| Formula | Symmetry | Case | Method | Remark | Result |
|---|---|---|---|---|---|
| α-bismuth selenide | - | vanadium on the Bi site, sublattice concentration 1/14 | r2SCAN+rVV10 | - | total spin magnetic moment of the cell 2 μB |
| K4ZnSb2 | R-3m | - | GGA-PBEsol | doubtful | reciprocal of the direction-averaged inverse hole effective mass 1.629 m0 |